| crystal | symmetry | system | functional | remark | result | lab value |
|---|---|---|---|---|---|---|
| Ga₂In₂S₅Se | C2 | (1 0 0) face, 9.3 Å thick film | r²SCAN+SOC | doubtful: it includes the strain energy of another functional's geometry | γ_surf 0.06 J/m2 | - |
| Fe₂MnScC | P4/mmm | - | DFT (LDA) | - | density of states within about 0.4 eV of the Fermi energy 1.133 states/eV per atom; maximum spin magnetic moment on a single atom 1.377 μB | - |
| AlZn₂BaGe | I4mm | (1 0 0) face, 8.9 Å thick film | DFT (LDA) | - | E_vac − E_F 3.01 eV | - |
| Fe₂Cu₂Sr₃As₄ | P-3m1 | - | DFT-HSE06 | - | density of states within about 0.4 eV of the Fermi energy 0.155 states/eV per atom; electron spin polarization in an energy window around E_F -40.83 %; maximum spin magnetic moment on a single atom 3.534 μB | - |
| Ni₄PdFe | C2/m | - | DFT-r2SCAN | - | mean atomic volume 11.5 A^3/atom | - |
| beta-MoMgO₄ | - | W substitutional on Mo (site 2 of 2), site fraction 1/4 | DFT-HSE06 | - | unit cell dimension a 10.32 angstrom; cell parameter along the b axis 9.307 angstrom; lattice constant c 7.034 angstrom; mean dopant–neighbour distance over the 4 closest atoms 1.770 angstrom; relative variation of the volume per atom 0.252 % | - |
| RbLiSnBrCl5 | P1 | - | DFT-HSE06 | - | formation energy referenced to the P312 phases of RbLiSnCl₆ and RbLiSnBr₆ -0.011 meV/atom | - |
| SnFeAg₂SeS₃ | Pmn2₁ | - | PET-OMat-S (machine-learned potential) | not the ground state | polycrystalline shear wave velocity 1.757 km/s; Θ_D (elastic) 204.5 K | - |
| PtFr₂I₆ | - | film, in (111) orientation,, thickness t ≈ 13 Å (ordered-cell indices), Rb substitution at the outermost Fr sites | DFT-HSE06 | - | theoretical bandgap 1.56 eV | - |
| NbTlOBr₄ | C2 | ultrathin sheet, 1L | HSEsol | - | theoretical bandgap 1.92 eV | - |
| Ba2Hf2ZrO8 | C2/m | - | DFT-PBEsol | - | E_form -3.43 eV/atom | - |
| PbCa₄O₅ | I4 | - | DFT-PBEsol | - | electron effective mass 0.86 m_e | - |
| Cu₂FeMnTe₄ | P-42m | - | AM05 | not the ground state | magnetic moment 0.68 μB per atom | - |
| ZnIrZr₂ | P2₁/m | (0 0 1) face, 12.2 Å thick film | PET-OMat-S (machine-learned potential) | - | γ_surf 1.79 J/m2 | - |
| TlBa₂PCl₂ | P-6m2 | (11-20) face, 8.9 Å thick film | DFT-PBEsol | - | γ_surf 0.39 J/m2 | - |
| VNb₄Ta₂N₇ | P-6m2 | Hf substitutional on Ta, 16.7% Hf substitution | DFT-r2SCAN | doubtful | total spin magnetic moment of the cell 0.232 μB; maximum spin magnetic moment on a single atom 0.027 μB | - |
| B-Nb₂O₅ | - | Rh substitutional on Nb, site fraction 1/8 | r²SCAN-L | - | theoretical energy separation between the highest filled and lowest empty states 0.572 eV | - |
| Hf2Co2In | - | (100) film, about 7 Å thick (on the ordered crystal's own axes), with Ni for the outermost Co | DFT-PBEsol | - | density of states within about 0.2 eV of the Fermi energy 0.858 states/eV per atom | - |
| PtIr₃ | I4/mmm | (1 0 0) face, 5.8 Å thick film | DFT-r2SCAN | - | density of states within about 0.2 eV of the Fermi energy 1.305 states/eV per atom | - |
| Ni2In-type AlZr₂ | - | - | PET-OMAD-S (machine-learned potential) | - | E_form -0.36 eV/atom | - |
| K2TaNbO6 | Imm2 | - | DFT-PBEsol | - | theoretical largest energy gap near the Fermi level 1.972 eV; theoretical energy separation between the highest filled and lowest empty states 1.972 eV | KTa0.5Nb0.5O3 (alloy): band gap 3.6 eV |
| Pd₂Pt₄Nb | C2/m | (1 0 0) face, 8.7 Å thick film | HSE12 | - | theoretical bandgap 0.00 eV | - |
| delafossite LaCuO2 | R-3m | W substituting for La, 1 in 8 | DFT-HSE06 | doubtful: it includes the strain energy of another functional's geometry | substitution energy E_sub 7.32 eV | - |
| AlAuTi | P6₃/mmc | - | DFT-HSE06 | - | density of states within about 0.2 eV of the Fermi energy 0.567 states/eV per atom | - |